Task: estimate the r²SCAN result for Zr2FeRu [P4/mmm, No. 123].
Answer: interband ε2 (0.5 eV) 50, interband ε2 (0.75 eV) 46, interband ε2 (1 eV) 38, interband ε2 (1.25 eV) 30, interband ε2 (1.5 eV) 27 and interband ε2 (2 eV) 22

Q: What does r²SCAN give for BaPa2F11 [Ibam, No. 72]?
A: The mean Bader charge (Ba) is 1.79 e, the mean Bader charge (Pa) is 3.15 e and the mean Bader charge (F) is -0.74 e.

Task: estimate the r²SCAN result for Cu4HfSe4 [I-42m, No. 121].
Answer: bulk over shear modulus 2.11, longitudinal sound speed 4.02 km/s, transverse sound speed 2.17 km/s, mean sound speed 2.42 km/s, Debye temperature 263 K and minimum lattice thermal conductivity 0.62 W/(m K)

Q: What does r²SCAN give for NiPdCu6 [P4/mmm, No. 123]?
A: The energy of formation is -0.03 eV/atom.

Q: What does r²SCAN give for ScHf3Zn4 [Pmmm, No. 47]?
A: The theoretical band gap is 0.00 eV.

Task: estimate the r²SCAN result for LaCu3 [Pnma, No. 62].
Answer: mean Bader basin volume (La) 21.8 Å³ and mean Bader basin volume (Cu) 16.1 Å³

Q: What does r²SCAN give for Y7NiSe5 [Cmcm, No. 63]?
A: The states at the Fermi level per eV per atom of its element (Y 4d) is 0.72, the states at the Fermi level per eV per atom of its element (Ni 3d) is 0.43 and the states at the Fermi level per eV per atom of its element (Se 4p) is 0.071.

Q: What does r²SCAN give for YAg4Al2 [I4/mmm, No. 139]?
A: The mean Bader basin volume (Y) is 15.8 Å³, the mean Bader basin volume (Ag) is 21.5 Å³ and the mean Bader basin volume (Al) is 13.0 Å³.

Q: What does r2SCAN+rVV10 give for Sc2SbTe [P6_3/mmc, No. 194]?
A: The shear modulus is 42.5 GPa, the Young's modulus is 106 GPa, the Poisson ratio is 0.25, the density is 5.58 g/cm³, the hydrostatic bulk modulus is 71.6 GPa and the universal anisotropy index is 0.53.

Task: estimate the r²SCAN result for Ca2Au5Al2 [P4/mmm, No. 123].
Answer: reflectance (450 nm) 66 %, reflectance (550 nm) 66 %, reflectance (633 nm) 69 % and reflectance (650 nm) 70 %

Task: estimate the r2SCAN+rVV10 result for Na2SrCaCl6 [R3, No. 146].
Answer: electrons per atom (filled shells, Cl 3p) 5.8 and band centre from the valence band top (filled shells, Cl 3p) -0.84 eV

Task: estimate the r²SCAN result for Sr3Pd2Au2Ge4 [Immm, No. 71].
Answer: plasma frequency 4.00 eV, rms Fermi velocity 5.06 ×10⁵ m/s, resistivity times mean free path 16.7 ×10⁻¹⁶ Ω m², lowest plasma frequency 3.69 eV, highest plasma frequency 4.43 eV and resistivity times mean free path along best axis 14.2 ×10⁻¹⁶ Ω m²

Q: What does r²SCAN give for Sc4C2SbSe [P-6m2, No. 187]?
A: The electrons per atom (filled shells, Sb 5p) is 3.7, the band centre from the Fermi level (filled shells, Sb 5p) is -2.99 eV, the electrons per atom (filled shells, Se 4p) is 4.7 and the band centre from the Fermi level (filled shells, Se 4p) is -3.80 eV.

Q: What does r2SCAN+rVV10 shifted to the HSE06 gap give for Rb2Ag2SrCl6 [C2/m, No. 12]?
A: The refractive index at 589 nm (at 3° from c) is 1.68, the refractive index at 589 nm (along b) is 1.69 and the refractive index at 589 nm (nearly perpendicular to the bc plane) is 1.74.

Task: estimate the r2SCAN+rVV10 result for Cs4OBrF [P2_1/m, No. 11].
Answer: energy above hull 78 meV/atom, cohesive energy 3.07 eV/atom and density 4.39 g/cm³

Task: estimate the r²SCAN result for 119Sn Mössbauer spectroscopy of LaIn2Sn [P4/mmm, No. 123].
Answer: isomer shift against CaSnO3 or SnO2 (Sn) 2.37 mm/s, quadrupole splitting (Sn) -1.78 mm/s, field gradient Vzz (Sn) 21.4 ×10²¹ V/m² and field gradient's asymmetry (Sn) 0.00